Calculated properties

Task: estimate the WC result for tetragonal In2Rh (P4/mmm, No. 123).
Answer: ΔH_f -0.28 eV per atom

Task: estimate the PBEsol result for rhombohedral ordered MgSn0.5Ge0.5Se3 (R3, No. 146).
Answer: ΔH_f -0.58 eV per atom

Q: What does revTPSS give for Cu3Te2 (R32)?
A: The ΔH_f is 0.04 eV per atom.

Q: What does SevenNet-l3i5 (machine-learned potential) give for elpasolite ScAgCs2Br6?
A: The ΔH_f is -1.61 eV per atom.

Task: estimate the PBEsol result for orthorhombic ordered Ga0.5Al0.5As0.25P0.5Sb0.25 (Cmm2, No. 35).
Answer: ΔH_f -0.32 eV per atom

Task: estimate the WC result for orthorhombic CaS2 (Immm, No. 71).
Answer: ΔH_f -1.45 eV per atom

Q: What does r2SCAN+D3(BJ)-ATM give for rhombohedral ordered K3AuSe1.5S0.5 (R3, No. 146) (remark: doubtful: it includes the strain energy of another functional's geometry)?
A: The ΔH_f is -1.14 eV per atom.

Task: estimate the r2SCAN+D3(BJ)-ATM result for monoclinic Rb2HOCl (P2_1/m, No. 11).
Answer: ΔH_f -1.78 eV per atom

Task: estimate the PBEsol result for orthorhombic SrGe4Se2S3 (Immm, No. 71).
Answer: ΔH_f -0.57 eV per atom

Task: estimate the PBEsol result for orthorhombic ordered Cd0.25Hg0.75S0.5Te0.5 (Amm2, No. 38).
Answer: ΔH_f -0.22 eV per atom

Q: What does r2SCAN give for trigonal Cu2MgSrAs2 (P-3m1, No. 164)?
A: The ΔH_f is -0.69 eV per atom.

Task: estimate the PET-OMAD-S (machine-learned potential) result for orthorhombic Be3Cd2S3Se2 (Imm2, No. 44).
Answer: ΔH_f -0.76 eV per atom

Task: estimate the r2SCAN result for ellisite (Tl3AsS3) (R3m).
Answer: ΔH_f -0.41 eV per atom

Q: What does r2SCAN+SOC give for rhombohedral ordered Si2.5GeSn0.5C (R3m, No. 160)?
A: The ΔH_f is 0.47 eV per atom.

Task: estimate the MACE-MPA-0 (machine-learned potential) result for vacancy-ordered double perovskite PbCs2Cl6 (Fm-3m, No. 225).
Answer: ΔH_f -1.48 eV per atom

Task: estimate the r2SCAN+D3(BJ)-ATM result for trigonal InCu2LaO4 (P-3m1, No. 164).
Answer: ΔH_f -1.81 eV per atom